DFT results

crystal  symmetry  case  theory  remark  result
gaseous PMe2(tBu)  -  name: (tert-butyl)dimethylphosphine  ωB97X-D3(BJ)  -  min. P-C distance (centre to ligand) 1.840 Å; maximum centre-to-ligand P–C distance 1.871 Å; minimum C-P-C angle 99 deg; ∠(C–P–C)_max 103 deg
zinc-blende Si0.5Ge0.5  -  complex formed by a Si vacancy and a Sb-on-Si substitution (VSi–SbSi), chemically ordered alloy, total spin moment of 1 μ_B in the 0 charge state and 2 μ_B in the -1 charge state  HISS  the same atoms are lower as another defect; the spin is unsure  mass-weighted lattice relaxation ΔQ between the 0 and -1 charge states 4.26 amu^½ Å; max. atomic displacement, 0/-1 0.24 Å
(111) superlattice composed of the perovskites SrTiO3 and BaZrO3  -  1 and 1 cation planes alternating, σ = 0, space group P1, pseudocubic a ≤ b ≤ c, monodomain, T = 0 K, strain held fixed  GGA-PBEsol  the same calculation in r2SCAN+rVV10 missed its lab check; its symmetry isn't settled; omits the quantum motion that keeps real SrTiO3 non-polar  dielectric constant κ normal to the layers, averaged over the field range ±1 MV/cm 115; field-induced polarization under 1 MV/cm applied normal to the layers, in the stiffer field sense 9.90 μC/cm²; stored energy density at 1 MV/cm applied perpendicular to the layers, stiffer field sense 4.53 J/cm³; induced polarisation at 1 MV/cm normal to the layers, in the softer sense 10.37 μC/cm²; energy density stored by a 1 MV/cm field perpendicular to the layers, in the softer (more polarizable) sense 4.37 J/cm³
indium gallium oxide (amorphous, 1 In per 5 Ga)  -  Ga atom (bonded to 4 O at 1.84 to 1.88 Å) (the lower in coupling of 2 such), pristine, quenched model 6  LAK on r2SCAN geometries  such values missed their lab check; a learned potential made the glass  ⁷¹Ga NMR quadrupolar coupling parameter C_Q 9.4 MHz
isolated Os adatom on graphene  -  -  r2SCAN+rVV10  -  d(ad–C), shortest, most stable site 2.11 Å; adatom z coordinate at its ground-state site, with the clean surface's topmost atom at z = 0 1.73 Å; Bader charge at the most stable site 0.34 e; absolute value of the Hirshfeld-projected spin moment on the adatom, most stable site 1.70 Bohr magnetons
nitrogen substituting for oxygen near the interface of amorphous Al2O3 on amorphous InGaZnO4  -  site in the amorphous Al2O3 film, 1.4 Å off interface 2, CN = 3 (Al)  TASK  one site in one model; a metastable level in HSE06; the glass itself may hold the carrier; includes a wider rearrangement of the stack; not converged with the cell's size; the same calculation in HSE06 missed its lab check  ε(+3/+2) − E_VBM, a-InGaZnO4 0.97 eV
4H-SiC  P63mc  S on Si's site, 4H polytype, charge +2, C3v symmetry  r²SCAN  -  ⟨d(S–C)⟩ over 4 C neighbors of the defect S 1.801 Å; total spin magnetic moment 0 Bohr magnetons
Si(100)-(2×1), with one OH and one H on each dimer, and every OH on the same side of the row  -  Cl atom (bonded to Si; one of 2 alike) of intact adsorbed SiCl2, coverage 0.85 per nm²  PBEsol ΔSCF on r2SCAN+rVV10 geometries  not checked against measurements; the surface is metastable, as it has a lower form; at best metastable, as a reacted form is lower  ΔBE(Cl 2p3/2) vs. Cl bonded to Si in SiCl2(g) -2.89 eV
interstitial H near the interface of Hf0.5Zr0.5O2/SiO2 on Si(001)  -  0.7 Å into the amorphous SiO2 from interface 2, the first interface of SiO2 with Hf0.5Zr0.5O2, bonded to 1 O at charge +1, bonded to 1 Hf at charge -1  r²SCAN  one site in one model; shallow levels aren't counted; its depth differs with its charge  charge state of lowest formation energy with EF at the silicon valence band edge 1 e; stable charge state at the Si CBM -1 e
bare Cu(111) surface  -  C atom (in CH3; bonded to 3 H, and to 3 Cu of the surface) of the adsorbed product of the step NMe2* → NMe* + CH3* (earlier: NMe2 is adsorbed alone), coverage 1.14 × 10¹⁴ cm⁻²  PBEsol ΔSCF on r2SCAN+rVV10 geometries  not checked against measurements; the product may have lower forms  core-level C 1s binding-energy shift (relative to C bonded to 3 H and N in gaseous HNMe2, after adding the adsorbate-free surface's work function) -2.66 eV
amorphous Si3N4 functionalized with NH2 (4.3/nm²) and NH (4.3/nm²)  -  etch step (*N)3Si(NH2) + HF(g) + H2O(g) → (*N)2SiF(NH2) + *NH + H2O(g) (HF breaking the Si-N back bond, with H2O as the proton's relay), at the Si atom initially coordinated to four N atoms at 1.72, 1.75, 1.77 and 1.77 Å, breaking the 1.77 Å bond, 1.16 nm² supercell  r2SCAN+rVV10  this method missed its lab check on barriers; a higher saddle may lie on the way; a lower path may exist; its edge-sharing tetrahedra may be unusually reactive; one patch of a glass that a learned potential made; one site of one small amorphous model; the product has a lower form; the surface is metastable, as it has a lower form  transition-state energy relative to the adsorbed products 1.97 eV
sphalerite-type ZnS(110) with a 2:1 mix of molecular and dissociated (SH + H) H2S, totaling one molecule per surface Zn  -  band of the S-H stretch of weakly hydrogen-bonded SH2 bonded to Zn (the 3rd highest in wavenumber of 4 such; one mode per cell), supercell cross-section 1.2 nm²  GGA-PBEsol  -  vibrational frequency in the harmonic approximation 2136 1/cm
β-Ga2O3  -  complex formed by a S-on-O substitution and a C-on-O substitution (SO–CO), charge +1, spin 1/2, on the O site with 3 Ga at a mean 1.91 Å and the O site with 3 Ga at a mean 1.91 Å, about C1 symmetry, nucleus: Ga with 3 O at 1.82 to 1.88 Å and 1 C at 1.94 Å, 1.94 Å from the atom with the most spin  PBEsol on HSE06 geometries  this charge is never the stable one  ⁶⁹Ga quadrupolar coupling constant CQ -30.2 MHz; integrated spin magnetization in the atom's Voronoi volume 0.011 electrons
SiO2 (amorphous, ordinary density, from bond switching)  -  reaction Si-O + HBr → Si-Br + H-O of one molecule with one Si-O bond, one scissile bond of 1.64 Å selected for a low-lying transition state, with 4 O around the target Si and 2 Si around the leaving O, whose other bond is at 113° to it  transition-state theory on r2SCAN+rVV10  not checked against measurements; the glass is a bond-switching model; may be several orders of magnitude too high; the highest of 2 saddles; rough, as the saddle's unstable mode wasn't resolved; no tunnelling or back reaction  log10 of the first-order rate constant in s⁻¹ at 25 °C for a molecule adjacent to the bond -4.2; common logarithm of the rate per bond in s⁻¹ at sorption equilibrium with 1 bar of gas at 25 °C -8.0
a free-standing (111) film of 6 cation layers cut from polar orthorhombic (Pca21) Hf0.5Zr0.5O2  -  polar axis c, Hf and Zr in alternate planes, with 1 × (OH⁻ added on the positive face and H⁺ added on the negative face), doped with 1 Si for Hf per 45 Å² cell, dopants in the outermost cation layer at the polarization's negative face  LDA on r2SCAN+rVV10 geometries  the same calculation in r2SCAN+rVV10 missed its lab check; includes a lasting rearrangement of the host  silicon segregation energy ΔE_seg (zero at the film center, negative = more stable) -1.483 eV per Si
ordered In0.5Al0.5P  P-4m2  F-on-P substitution (FP)  HSE  a charge may not be stable; a further charge may be stable  q_min (lowest stable charge state) -2 e